Simulation summary

* tetragonal FeMnY₂Si₂ in P-4m2: r2SCAN + spin-orbit coupling orbital moments (spins along [0 1 0.79], Y) 0.001 μB, orbital moments (spins along [0 1 0.79], Mn) 0.015 μB, orbital moments (spins along [0 1 0.79], Fe) 0.061 μB, orbital moments (spins along a, Y) -0.004 μB, orbital moments (spins along a, Mn) 0.009 μB, orbital moments (spins along a, Fe) 0.060 μB
* triclinic C₁₈H₁₂Br₂MnN₆ in P-1: r2SCAN + spin-orbit coupling orbital moments (spins along [−0.87 1 0.37], Mn) 0.013 μB, orbital moments (spins along [1 0.70 0.35], Mn) 0.007 μB
* tetragonal Zn₃TiZr₄ in P4/mmm: r2SCAN + spin-orbit coupling orbital moments (spins along c, Ti) -0.025 μB, orbital moments (spins along a, Ti) -0.028 μB
* monoclinic ZnPd₈Fe₂ in C2/m: r2SCAN + spin-orbit coupling orbital moments (spins along b, Fe) 0.056 μB, orbital moments (spins along [−0.39 0 1], Fe) 0.061 μB
* Mo3CrB4 in Imm2: r2SCAN + spin-orbit coupling orbital moments (spins along [−0.11 1 0], Cr) 0.002 μB
* hexagonal CrHf₂B₆ in P6/mmm: r2SCAN + spin-orbit coupling orbital moments (spins along c, Hf) -0.003 μB, orbital moments (spins along a, Hf) -0.005 μB, orbital moments (spins along a, Cr) 0.004 μB
* orthorhombic Ga₃MnTi₄ in Pmm2: r2SCAN + spin-orbit coupling orbital moments (spins along a, Mn) 0.005 μB, orbital moments (spins along b, Mn) 0.006 μB
* orthorhombic Al₂Pd₈Mn in Immm: r2SCAN + spin-orbit coupling orbital moments (spins along a, Mn) 0.016 μB, orbital moments (spins along b, Mn) 0.016 μB